formula	symmetry	system	functional	remark	result
polar orthorhombic hafnium dioxide	Pca21, orthorhombic	N atom occupying an O lattice site next to a Mg atom occupying a Hf lattice site, ground-state configuration in each charge state	r2SCAN	not checked against measurements	algebraically smallest eigenvalue of Pij, the elastic dipole tensor, in the +3 charge state with EF at the valence-band edge (positive if the crystal expands) 3.4 eV; P2 (principal elastic dipole components ordered P1 ≤ P2 ≤ P3, positive = expansive), q = +3, EF = E_VBM 7.0 eV; largest principal value of the elastic dipole tensor in charge state +3 with the Fermi level at the VBM (positive for lattice expansion) 18.0 eV
3C-SiC	F-43m	Fe on Si's site, in its lowest form at each charge	r2SCAN	not checked against measurements	minimum principal component of the elastic dipole tensor for q = 0 (positive = expansive) -1.1 eV; P2 (q = 0), elastic dipole tensor eigenvalue with P1 ≤ P2 ≤ P3 (positive for expansion) 6.2 eV; highest principal component of the elastic dipole tensor, P_max (charge state 0, positive for expansion of the host) 6.2 eV
diamond cubic elemental silicon	-	substitutional N next to substitutional In, ground-state configuration in each charge state	HSE06	-	minimum principal component of the elastic dipole tensor for q = 0 (positive = expansive) -9.7 eV; P2 (q = 0), elastic dipole tensor eigenvalue with P1 ≤ P2 ≤ P3 (positive for expansion) -9.7 eV; highest principal component of the elastic dipole tensor, P_max (charge state 0, positive for expansion of the host) -6.4 eV
alpha-gallium mononitride	-	interstitial W atom, in the lowest-energy configuration along its migration path	PBEsol	a rival form or path lies close; the supercell may bias an open shell's anisotropy; not checked against measurements	algebraically smallest eigenvalue of Pij, the elastic dipole tensor, in the +2 charge state with EF at the valence-band edge (positive if the crystal expands) 21.2 eV; P2 (principal elastic dipole components ordered P1 ≤ P2 ≤ P3, positive = expansive), q = +2, EF = E_VBM 25.4 eV; largest principal value of the elastic dipole tensor in charge state +2 with the Fermi level at the VBM (positive for lattice expansion) 35.8 eV